Formula, Space group, Case, Theory, Result
KLaTe2, "R-3m, rhombohedral", point defect N_Te, r²SCAN+rVV10 with HSE06 band edges, unpaired electrons (charge +2) 1; unpaired electrons (charge +1) 0.00; unpaired electrons (charge 0) 1; unpaired electrons (charge -1) 0.00
Ni2Si0.875Ge0.125O4, Fd-3m, random alloy, HSE06, calculated band gap 4.9 eV